Calculated properties

B2 rhodium aluminide [#221], under uniaxial strain of -1% in the [110] direction / vdW-DF-cx / D(E) averaged from about 0.2 eV below to about 0.2 eV above E_F: 0.322 states/eV per atom / average electron speed at the Fermi level: 5.176 10⁵ m/s / strain energy: 1.046 meV/atom / uniaxial stress (tension positive): -2.476 GPa
Sr2CoAuP2 [#187] / DFT-PBEsol / D(E) averaged from about 0.2 eV below to about 0.2 eV above E_F: 0.557 states/eV per atom
Ni2CuIn [Fm-3m] / DFT-PBEsol / D(E) averaged from about 0.2 eV below to about 0.2 eV above E_F: 0.596 states/eV per atom / average electron speed at the Fermi level: 5.062 10⁵ m/s / Drude ħω_p (rms average over x, y and z): 6.139 eV / ρ × λ (directional average): 7.479 10⁻¹⁶ Ω m² / relative energy E_rel (reference: I4/mmm structure): 23.59 meV/atom
Sr2Ag [#140] / DFT-r2SCAN / D(E) averaged from about 0.2 eV below to about 0.2 eV above E_F: 0.805 states/eV per atom / Drude ħω_p (rms average over x, y and z): 3.626 eV / unscreened plasma energy in the basal plane: 3.627 eV / ħω_p,c: 3.624 eV / ρ × λ (directional average): 19.96 10⁻¹⁶ Ω m² / basal-plane resistivity scaling figure of merit (ρ_0λ): 19.98 10⁻¹⁶ Ω m²
AuInAg [#166] / DFT-r2SCAN / D(E) averaged from about 0.2 eV below to about 0.2 eV above E_F: 0.341 states/eV per atom / elastic constant C11: 115.1 GPa / elastic constant C12: 75.63 GPa / elastic constant C13: 67.20 GPa / elastic constant C33: 74.71 GPa / elastic constant C44: -12.44 GPa
MgYPd4 [#216] / DFT-r2SCAN / D(E) averaged from about 0.2 eV below to about 0.2 eV above E_F: 0.402 states/eV per atom / modulus of rigidity (Hill average): 46.89 GPa / isotropic Young's modulus in the Voigt–Reuss–Hill (VRH) scheme: 125.6 GPa / elastic constant C11: 180.4 GPa / elastic constant C12: 105.6 GPa / elastic constant C44: 54.55 GPa
Ba2PdGe [#160] / HSE12 / D(E) averaged from about 0.2 eV below to about 0.2 eV above E_F: 0.373 states/eV per atom / average electron speed at the Fermi level: 4.741 10⁵ m/s
Sc2CuGa3 [P3m1] / PBEsol+SOC / D(E) averaged from about 0.2 eV below to about 0.2 eV above E_F: 0.243 states/eV per atom